Simulation summary

PBEsol gives Va_Ti^0 in In1 Ir2 Ti2 (P4/mbm) (30-atom host supercell) an electronic DOS in a window of about ±0.4 eV centered on the Fermi energy of 0.708 states/eV per atom. PBEsol gives O_i^0 in Pd7 Ru1 (Fm-3m) (32-atom host supercell) an electronic DOS in a window of about ±0.4 eV centered on the Fermi energy of 1.521 states/eV per atom. N12 gives vanadium substituting for Hf in Hf1 N6 Nb1 Ti4 (P4mm) (1-in-4 replacement) an electronic DOS in a window of about ±0.4 eV centered on the Fermi energy of 0.456 states/eV per atom. r²SCAN+D3(BJ)-ATM predicts that Zr_Pd in L12 PdCu3 (1-in-8 replacement) has an electronic DOS in a window of about ±0.4 eV centered on the Fermi energy of 0.371 states/eV per atom. HSE06 gives La_Y in Fe1 Pd6 Y1 (P4/mmm) (1-in-4 replacement) an electronic DOS in a window of about ±0.4 eV centered on the Fermi energy of 0.411 states/eV per atom, a spin polarisation of the electronic states near the Fermi level of -24.73 %, a total magnetic moment per cell of 17.76 Bohr magnetons and a highest spin magnetic moment among all atomic sites of 3.938 Bohr magnetons. HSE06 gives In_Zn (site 1 of 3) in Au3 Ga1 La2 Zn4 (P-4m2) (1-in-16 replacement) an electronic DOS in a window of about ±0.4 eV centered on the Fermi energy of 0.507 states/eV per atom. r2SCAN predicts that Cu1 Rh3 Y2 (R-3m) has an electronic DOS in a window of about ±0.4 eV centered on the Fermi energy of 0.695 states/eV per atom. MGGAC predicts that C_i^0 in Au3 Ba1 Si1 (I4mm) (25-atom host supercell) has an electronic DOS in a window of about ±0.4 eV centered on the Fermi energy of 0.378 states/eV per atom. PBEsol predicts that Na_Al in Al12 W1 (Im-3) (1-in-24 replacement) has an electronic DOS in a window of about ±0.4 eV centered on the Fermi energy of 0.398 states/eV per atom. LDA gives Va_Cu^0 in Al4 Cu1 Ti5 (P4/mmm) (40-atom host supercell) an electronic DOS in a window of about ±0.4 eV centered on the Fermi energy of 0.943 states/eV per atom. HSE06 gives Ge substituting for In (14-fold site) in ZrTiPd2Cu2In2 (P-4m2) (1 in 8) an electronic DOS in a window of about ±0.4 eV centered on the Fermi energy of 0.281 states/eV per atom. LDA gives Va_Ni^0 (4-fold site) in Ni5 Pt1 Se8 (I-4m2) (28-atom host supercell) an electronic DOS in a window of about ±0.4 eV centered on the Fermi energy of 0.590 states/eV per atom. PBEsol predicts that S_Cl in Cl1 O4 P1 U1 (Cmcm) (1-in-4 replacement) (remark: doubtful) has an electronic DOS in a window of about ±0.4 eV centered on the Fermi energy of 0.783 states/eV per atom and a spin polarisation of the electronic states near the Fermi level of 99.03 %. optB88-vdW predicts that Va_S^0 (site 1 of 2) in S3 Sc4 (Cmmm) (28-atom host supercell) has an electronic DOS in a window of about ±0.4 eV centered on the Fermi energy of 0.657 states/eV per atom. PBEsol predicts that Ru_Mo in Mo2GaC MAX phase (1-in-16 replacement) has an electronic DOS in a window of about ±0.4 eV centered on the Fermi energy of 0.595 states/eV per atom. r²SCAN+SOC predicts that Hg1 Ir2 La2 Rh1 (C2/m) has an electronic DOS in a window of about ±0.4 eV centered on the Fermi energy of 0.677 states/eV per atom. r²SCAN+rVV10 gives S_O in modified-fluorite ruthenia (1-in-32 replacement) an electronic DOS in a window of about ±0.4 eV centered on the Fermi energy of 0.513 states/eV per atom. PBEsol predicts that W5Si3 (C2/c) has an electronic DOS in a window of about ±0.4 eV centered on the Fermi energy of 0.588 states/eV per atom. r2SCAN gives a neutral Ga-on-C antisite in Ti2GaC (R-3m) (28-atom cell) an electronic DOS in a window of about ±0.4 eV centered on the Fermi energy of 0.415 states/eV per atom. HSE06 gives Au16 In9 Pd2 (Cm) (far configuration) an electronic DOS in a window of about ±0.4 eV centered on the Fermi energy of 0.281 states/eV per atom. r²SCAN+D3(BJ) predicts that As_P in P2 S4 Zr5 (R-3m) (1-in-6 replacement) has an electronic DOS in a window of about ±0.4 eV centered on the Fermi energy of 0.346 states/eV per atom. rVV10 gives Lu_Y in Co4 Hf1 Y1 (F-43m) (1-in-4 replacement) an electronic DOS in a window of about ±0.4 eV centered on the Fermi energy of 1.251 states/eV per atom, a spin polarisation of the electronic states near the Fermi level of -39.56 %, a total magnetic moment per cell of 11.76 Bohr magnetons and a highest spin magnetic moment among all atomic sites of 0.892 Bohr magnetons. r2SCAN predicts that Cd_Cu (site 2 of 5) in Ag4 Co3 Cu5 (P3m1) (doped with 5% cadmium) has an electronic DOS in a window of about ±0.4 eV centered on the Fermi energy of 0.462 states/eV per atom, a spin polarisation of the electronic states near the Fermi level of -43.37 %, a total magnetic moment per cell of 22.45 Bohr magnetons and a highest spin magnetic moment among all atomic sites of 2.066 Bohr magnetons. vdW-DF3-opt1 predicts that Ca2 Cu1 Ge3 Zn4 (C222) has an electronic DOS in a window of about ±0.4 eV centered on the Fermi energy of 0.259 states/eV per atom. HSE06 predicts that Zr_Ge^0 in Ge1 P2 Zr4 (P2_1/m) (28-atom host supercell) has an electronic DOS in a window of about ±0.4 eV centered on the Fermi energy of 0.432 states/eV per atom. HSE06 gives Hf4 Ni1 Sn1 (P4/mcc) an electronic DOS in a window of about ±0.4 eV centered on the Fermi energy of 0.751 states/eV per atom. PBEsol gives Va_In^0 (site 3 of 3) in As2 In5 Sb3 (C2/m) (30-atom host supercell) an electronic DOS in a window of about ±0.4 eV centered on the Fermi energy of 0.471 states/eV per atom. r²SCAN+rVV10 gives Va_Rh^0 in Mo1 Rh2 W1 (I4/mmm) (32-atom host supercell) an electronic DOS in a window of about ±0.4 eV centered on the Fermi energy of 0.641 states/eV per atom. PBEsol predicts that Ir1 Mo4 Nb2 Rh1 (Pm) has an electronic DOS in a window of about ±0.4 eV centered on the Fermi energy of 1.063 states/eV per atom and a mixing energy relative to NbMo2Ir and NbMo2Rh in the Ama2 structure of -1.475 meV/atom. HSEsol predicts that Cr4 Ge1 Si1 W2 (P4/mmm) has an electronic DOS in a window of about ±0.4 eV centered on the Fermi energy of 0.374 states/eV per atom, a spin polarisation of the electronic states near the Fermi level of -22.71 % and a highest spin magnetic moment among all atomic sites of 1.637 Bohr magnetons. LDA gives Ag3 Hf2 Pd1 (P4mm) an electronic DOS in a window of about ±0.4 eV centered on the Fermi energy of 0.426 states/eV per atom. GFN1-xTB (tight binding) gives Pb_Sn in Ge11 Sn1 (C222) (1-in-4 replacement) an electronic DOS in a window of about ±0.4 eV centered on the Fermi energy of 0.073 states/eV per atom.